Simulation summary

crystal & space group & case & experiment & theory & remark & result \\
\hline
rubidium zinc chloride Rb2ZnCl4 & I4/mmm, #139 & - & - & HSE06 & without LO-TO splitting & highest zone-center phonon 214 cm⁻¹ \\
tungsten aluminum selenide WAlSe4 & Cmmm, #65 & - & - & r²SCAN & - & lowest optical phonon at the zone centre (negative if imaginary) -103.5 cm⁻¹ \\
Cd4SSe3 & R3m & +1% biaxial strain in the (0001) plane & - & GGA-PBEsol & without LO-TO splitting & highest zone-center phonon 269 cm⁻¹ \\
francium ruthenium fluoride FrRuF6 & R-3m, #166 & - & - & HSE03 & - & shear modulus (Hill average) 4.87 GPa; Young's modulus (Hill average) 12.77 GPa; elastic constant C11 20.81 GPa; elastic constant C12 8.71 GPa; elastic constant C13 5.18 GPa; elastic constant C33 21.23 GPa \\
BiNbO4 & I41/a & - & BiNbO4 (phase not stated): density 7.297 g/cm³ (from XRD lattice parameters) & HSE06 & - & density 7.583 g/cm³; mean distance to the nearest neighbour 1.955 Å; lattice constant a 5.312 Å; lattice constant c 11.36 Å; mean distance from the Bi site to its 8 nearest neighbours 2.448 Å \\
LiCa2NTe & P4/mmm, #123 & - & - & r²SCAN & - & volume 20.4 Å³ per atom \\
ordered Hf0.5Zr0.5O2 & P-4m2, #115 & +1.5% shear strain between [001] and [110] & - & GGA-PBEsol & - & lowest optical phonon at the zone centre (negative if imaginary) 98.90 cm⁻¹; mean lattice thermal conductivity at 300 K 3.830 W/(m K); lattice thermal conductivity across the c axis at 300 K 4.183 W/(m K); lattice thermal conductivity along the c axis at 300 K 3.124 W/(m K); mean lattice thermal conductivity at 300 K with a single isotope of each element 3.835 W/(m K) \\
indium gallium aluminum phosphide In2Ga2Al3P7 & R3m, #160 & - & - & r²SCAN & - & electron effective mass 0.39 electron masses \\
ordered In0.5Ga0.5P & Pmn21, #31 & - & - & r²SCAN & - & volume 22.9 Å³ per atom \\
Be4SO7 & F-43m, #216 & - & - & GGA-PBEsol & doubtful & mean electronic relative permittivity 3.459; mean lattice thermal conductivity at 300 K 44.13 W/(m K); mean lattice thermal conductivity at 300 K with a single isotope of each element 44.28 W/(m K); long-wavelength refractive index (mean over directions) 1.860 \\
CsRbLi2SnSe4 & P2, #3 & - & - & AK13 & - & hole mass (harmonic mean over directions) 1.892 m_e \\
Cu2HgSiSe4 & I-42m & -1.5% biaxial strain in the (001) plane & - & HSE06 & - & calculated band gap 1.12 eV \\
MgGa3 & Pm-3m & - & - & r²SCAN & - & volume 17.6 Å³ per atom \\
scandium bismuth sulfide ScBi3S6 & R-3, #148 & - & - & r²SCAN & - & static dielectric constant 32.9 \\
calcium mercury fluoride Ca2HgF6 & Immm, #71 & -1.2% biaxial strain in the (001) plane & - & r²SCAN & - & energy relative to the unstrained cell 1.747 meV/atom; mean in-plane stress, positive in tension -1.728 GPa \\
intermetallic Ta10ZrV & C2/m, #12 & - & - & r²SCAN & - & lattice constant a 9.352 Å; lattice constant b 6.619 Å; lattice constant c 7.379 Å; density 14.99 g/cm³; mean distance to the nearest neighbour 2.833 Å; β of the conventional cell 108.8 ° \\
scandium titanium phosphide ScTiP2 & P4/mmm, #123 & - & - & GGA-PBEsol & - & volume 16.4 Å³ per atom \\
tin molybdenum sulfide SnMoS4 & Pm, #6 & - & - & rVV10 & - & calculated band gap 0.00 eV \\
BiIn3S2Te4 & R3m, #160 & on the lattice of BiSc3S2Te4 & - & SG4 & - & density of states within about 0.2 eV of the Fermi level 0.208 states/eV per atom \\
Al3N2As & P3m1 & on the lattice of Ga3N2As & - & rev-vdW-DF2 & - & calculated band gap 0.00 eV \\
Ag2MgSiS3Se & Cm & - & - & MACE-MPA-0 (machine-learned potential) & - & lowest optical phonon at the zone centre (negative if imaginary) 44.53 cm⁻¹ \\
BeCd3Se4 & I-42m & - & - & PBEsol+D3(BJ)+SOC & - & calculated band gap 0.85 eV \\
PtAl7 & P-1 & - & - & EAM (force field) & - & volume 15.7 Å³ per atom \\
intermetallic BaPt3Ni2 & P6/mmm, #191 & - & - & HSE06 & - & volume 17.4 Å³ per atom \\